{"formula": "Sr6PtBi2", "sg": "P-62m", "case": "(10-10) surface, 7.6 Å film", "xc": "r2SCAN meta-GGA", "surface energy [J m⁻²]": 0.5}
{"formula": "ordered Sr0.75Ca0.25S", "sg": "P4/mmm", "case": "(110) face, t_film = 5.9 Å", "xc": "HISS", "remark": "doubtful: it includes the strain energy of another functional's geometry", "surface energy [J m⁻²]": 0.4}
{"formula": "titanium vanadium oxide (TiVO4)", "sg": "Pmma", "case": "(100) face, t_film = 5.7 Å", "xc": "SevenNet-0 (machine-learned potential)", "surface energy [J m⁻²]": 0.6}
{"formula": "yttrium manganese iron germanide (YMnFeGe2)", "sg": "I-4m2", "case": "(100) face, t_film = 3.9 Å", "xc": "DFT (PBEsol)", "surface energy [J m⁻²]": 1.8}
{"formula": "magnesium cadmium zinc sulfide (MgCd2Zn2S5)", "sg": "Cm", "case": "(010) face, t_film = 7.9 Å", "xc": "HISS+SOC", "remark": "doubtful: it includes the strain energy of another functional's geometry", "surface energy [J m⁻²]": 0.5}
{"formula": "GaAl2As2Sb", "sg": "Imm2", "case": "(010) face, t_film = 6.2 Å", "xc": "r2SCAN meta-GGA", "surface energy [J m⁻²]": 0.9}
{"formula": "francium thorium iodide (Fr2ThI6)", "sg": "P-3m1", "case": "(10-10) face, t_film = 7.3 Å", "xc": "HISS", "remark": "doubtful: it includes the strain energy of another functional's geometry", "surface energy [J m⁻²]": 0.1}
{"formula": "cesium ruthenium oxide (Cs4RuO4)", "sg": "I4/m", "case": "(001) face, t_film = 5.9 Å", "xc": "HSE06 hybrid DFT", "remark": "not the ground state", "surface energy [J m⁻²]": 0.1}